We ran r2SCAN meta-GGA on diffusion of the pair of substitutional Al and a vacancy on Si sites along the (131) twin boundary in C54 TiSi2 (with a the shortest axis and c the longest) (remark: not checked against measurements) and found that its Em along [10-1] is 1.41 eV, its in-plane hopping barrier perpendicular to [10-1] is 1.84 eV, its lowest-direction migration energy relative to bulk is 0.64 eV and its migration barrier in the easiest direction minus the bulk's, plus the segregation energy is -0.84 eV.